DFT results

ωB97M-V//ωB97X-D3(BJ) gives gas-phase SiH₃ fragmenting into SiH₂ and atomic hydrogen (remark: not checked against measurements) a BDE(0 K) of 2.81 eV.
r2SCAN+rVV10//rev-vdW-DF2 gives decomposition of surface-bound CN into carbon and N adatoms on Ni(111) (remark: the same calculation in rev-vdW-DF2 missed its lab check) an activation energy (E_a) relative to the adsorbed reactant state of 2.25 eV.
r2SCAN+rVV10 gives the reaction MoOF4 → MoOF3* + F* at a full inhibitor layer of (dimethylamino)trimethylsilane (bound by SiMe3(NMe2) + H* → SiC3H9* + C2H7N; 2.8 per nm²) on amorphous SiO₂ with 4.1×10¹⁴ OH/cm² (1.45 nm² periodic slab model) (remark: an unconfirmed saddle; one patch of a glass that a learned potential made; the slab has a lower form) a reacting Mo···O separation at the transition state of 2.12 Å, a reacting F···Si separation at the transition state of 2.10 Å, a reacting Mo···F separation at the transition state of 1.99 Å and a reacting O···Si separation at the transition state of 1.73 Å.
HSE06 gives oxygen vacancy in amorphous In–Ga–Zn–O (In:Ga:Zn = 2:3:1) (O site with 2 Ga + 1 Zn neighbours, averaged over 3 sites, E_F = CBM, ½O₂ reference) (remark: a learned potential made the glass; not checked against measurements; some of its traps are shallow in r2SCAN, and may ionise in a larger cell) an energy of formation for charge state 0 of 3.73 eV.
r2SCAN-D4//PBE0-D3(BJ) gives the gas-phase reaction SiMe3(tBu) → SiHMe3 + Me2C=CH2 (remark: not checked against measurements) a heat of reaction at 298 K (ΔH, negative if exothermic) of 101.7 kJ/mol.
HSE06 (relaxed in HSE06) gives chlorine substituting for oxygen in amorphous gallium zinc oxide with Ga:Zn = 2:1 (at an O position whose bonds measured 1.84 and 1.88 Å to Ga and 1.96 Å to Zn before the defect was introduced) (remark: a learned potential made the glass; not checked against measurements; one site in one model) a ΔE for filling V_O with ½Cl₂ (q = 0 → +1, E_F = E_CBM, negative if favorable) of -1.41 eV and a ΔE for filling V_O with ½Cl₂ (q = +2 → +1, E_F = E_CBM, negative if favorable) of -2.66 eV.
rev-vdW-DF2 predicts that the reaction SiF2* → SiF* + F* on Si-terminated NbSi2(10-12) (remark: not checked against measurements) has a ΔE_r (each adsorbed species calculated separately) of -0.26 eV.
transition-state theory with Eckart tunneling on ωB97M-V//ωB97X-D3(BJ) predicts that the ligand-exchange pathway from SiH₂I₂ + Al(CH₃)₃ to SiH₂ICH₃ + Al(CH₃)₂I in the gas phase (remark: not checked against measurements) has a log₁₀ of the rate coefficient in cm³ molecule⁻¹ s⁻¹ at 100 °C in the high-pressure limit of -25.8, a log₁₀ of the rate coefficient in cm³ molecule⁻¹ s⁻¹ at 200 °C in the high-pressure limit of -23.5, a log₁₀ of the rate coefficient in cm³ molecule⁻¹ s⁻¹ at 300 °C in the high-pressure limit of -22.0 and a log₁₀ of the rate coefficient in cm³ molecule⁻¹ s⁻¹ at 400 °C in the high-pressure limit of -20.9.
one-shot HSE06 on r2SCAN+rVV10 orbitals and geometries predicts that a free-standing slab model of the (110) surface of polar orthorhombic Pmn2_1 HfO₂ containing 5 cation layers (H₂O adsorbed on both surfaces at 4 per 47 Å² each, indexed to lattice parameters 3.4, 5.1 and 3.8 Å) (remark: this method missed its lab check; sensitive to the arrangement of H; the k-mesh can miss a band edge) has an ionisation energy I from bulk E_v (mean of top and bottom faces) of 6.59 eV.
r2SCAN-D4//ωB97X-D3(BJ) predicts that gas-phase negative ion formation via e⁻ + Ti(O)H₂ → Ti(O)H⁻ + H (remark: not checked against measurements) has a thermochemical onset at 0 K of 1.45 eV.
transition-state theory with Eckart tunneling on PBE0-D3(BJ)//ωB97X-D3(BJ) gives the gas-phase reaction Si(CH3)2(N(CH3)2)2 + Si(OCH3)(OSiH3)3 → Si(CH3)2(N(CH3)2)(OSi(OSiH3)3) + N(CH3)3 (second reactant: a molecular model of a methoxy group; surface modeled: silica) (remark: not checked against measurements) a log₁₀ of the rate coefficient in cm³ molecule⁻¹ s⁻¹ at 100 °C in the high-pressure limit of -56.1, a log₁₀ of the rate coefficient in cm³ molecule⁻¹ s⁻¹ at 200 °C in the high-pressure limit of -48.1, a log₁₀ of the rate coefficient in cm³ molecule⁻¹ s⁻¹ at 300 °C in the high-pressure limit of -42.8 and a log₁₀ of the rate coefficient in cm³ molecule⁻¹ s⁻¹ at 400 °C in the high-pressure limit of -39.0.
LDA gives the perovskite compound LaAlO₃ (C2/c film in (110) orientation, strained +2% along both in-plane directions) (remark: not checked against measurements) a deformation energy vs. the unstressed lattice of 52.1 meV per formula unit and a ⟨σ_∥⟩ (tension positive) of 8.0 GPa.